Computed values

bare Cu(111) substrate, ordered monolayer of the phosphonic acid C10H6F17O3P (R-PO(OH)2 → RPO3H* + ½ H2, R = 1H,1H,2H,2H-perfluorodecyl), molecular coverage 2.6 nm⁻², 1 per periodic cell / optB88-vdW on rev-vdW-DF2 geometries (remark: not checked against measurements) / reaction energy per molecule (from the uncoated surface and the gas, negative if favourable): -1.97 eV